Calculated properties

- matlockite-type barium fluorochloride (P4/nmm): TDDFT on the F centre (PBE0, in an embedded cluster) mean F-center absorption energy (TDDFT) 2.77 eV, F-centre excitation energy (lowest band component, TD-DFT) 2.59 eV, F-center band splitting (TDDFT) 0.55 eV
- matlockite-type barium fluorobromide: TDDFT on the F centre (PBE0, in an embedded cluster) mean F-center absorption energy (TDDFT) 2.58 eV, F-centre excitation energy (lowest band component, TD-DFT) 2.46 eV, F-center band splitting (TDDFT) 0.35 eV
- sodium lithium telluride NaLiTe (P4/nmm): TDDFT on the F centre (PBE0, in an embedded cluster) mean F-center absorption energy (TDDFT) 2.23 eV, F-centre excitation energy (lowest band component, TD-DFT) 2.032 eV, F-center band splitting (TDDFT) 0.29 eV